First-principles data

orthorhombic Si$_{2}$CGe (100) surface (Pmn2$_{1}$, #31), 10.1 Å film by PET-OMat-S (machine-learned potential) → surface energy 1.0 J/m²
NiAl6 (R-3m), (11-20) surface, 4.2 Å film by EAM (force field) → surface energy 1.2 J/m²
rhombohedral ordered InP$_{0.6}$As$_{0.4}$ (11$\bar{2}$0) surface (R3m, #160), 4.2 Å film by PET-MAD-S 1.6+D3(BJ) (machine-learned potential) → surface energy 0.7 J/m²
hexagonal AlVC$_{2}$ (10$\bar{1}$0) surface (P6$_{3}$mc, #186), 5.7 Å film by PET-OMat-S (machine-learned potential) → surface energy 1.6 J/m²
tetragonal GeO$_{2}$ (100) surface, 11.1 Å film by SevenNet-l3i5 (machine-learned potential) → surface energy 0.8 J/m²
TiO$_{2}$(B) (C2/m, #12), (001)-oriented surface, 18.8 Å film by LDA (remark: doubtful: it includes the strain energy of another functional's geometry) → surface energy 0.9 J/m²; vs measured: TiO2 (rutile, P42/mnm): mean surface energy 2.2 J/m² (surface enthalpy)
hexagonal Mg$_{3}$Au (0001) surface (P6$_{3}$/mmc, #194), 8.5 Å film by PBEsol → surface energy 0.9 J/m²
tetragonal WGeSi (110) surface (I4mm, #107), 7.0 Å film by PET-MAD-S 1.6 (machine-learned potential) → surface energy 1.8 J/m²
monoclinic TiMo$_{5}$ (100) surface (P2/m, #10), 5.5 Å film by MACE-MPA-0 (machine-learned potential) → surface energy 3.2 J/m²
trigonal Hf$_{2}$TiN$_{3}$ (10$\bar{1}$0) surface (P$\bar{3}$m1, #164), 10.8 Å film by PBE (remark: doubtful: it includes the strain energy of another functional's geometry) → surface energy 2.7 J/m²
NaCl-type CaTe (110) surface, 6.7 Å film by PET-OMat-S (machine-learned potential) → surface energy 0.6 J/m²
monoclinic Pt$_{2}$Ni$_{3}$Cu (001) surface (P2/m, #10), 12.5 Å film by PBEsol (remark: doubtful: it includes the strain energy of another functional's geometry) → surface energy 2.1 J/m²
tetragonal MnFePtNi (110) surface (P4mm, #99), 11.4 Å film by MACE-MPA-0 (machine-learned potential) → surface energy 1.9 J/m²
Pb2SSe (P4/nmm), (100) surface, 4.3 Å film by SevenNet-l3i5 (machine-learned potential) → surface energy 0.2 J/m²
orthorhombic NbIrSi (001) surface (Pnma, #62), 10.9 Å film by LDA (remark: doubtful: it includes the strain energy of another functional's geometry) → surface energy 3.4 J/m²
beta-SrSi$_{2}$ (110) surface, 7.8 Å film by MACE-MPA-0 (machine-learned potential) → surface energy 0.7 J/m²
orthorhombic ordered In$_{0.5}$Ga$_{0.5}$As (100) surface (Pmn2$_{1}$, #31), 8.3 Å film by PBEsol → surface energy 0.6 J/m²
cubic MoCoSi (110) surface (F$\bar{4}$3m, #216), 7.8 Å film by PBE → surface energy 1.8 J/m²
rock-salt SrO (110) surface (Fm$\bar{3}$m, #225), 3.6 Å film by LDA (remark: doubtful: it includes the strain energy of another functional's geometry) → surface energy 1.1 J/m²
rhombohedral InGaS$_{3}$ (11$\bar{2}$0) surface (R3c, #161), 9.5 Å film by PET-OMAD-S (machine-learned potential) → surface energy 0.4 J/m²
rhombohedral ordered In$_{0.5}$Al$_{0.5}$Sb (11$\bar{2}$0) surface (R3m, #160), 6.7 Å film by PET-OMat-S (machine-learned potential) → surface energy 0.4 J/m²
Hf3Sb (P63/mmc), (0001) surface, 7.7 Å film by PBE → surface energy 1.2 J/m²
orthorhombic ordered W$_{0.5}$Mo$_{0.5}$Ge$_{0.5}$Si$_{1.5}$ (010) surface (Amm2, #38), 6.8 Å film by r²SCAN → surface energy 2.2 J/m²
orthorhombic VMo$_{3}$ (010) surface (Cmmm, #65), 4.4 Å film by PBE (remark: doubtful: it includes the strain energy of another functional's geometry) → surface energy 2.8 J/m²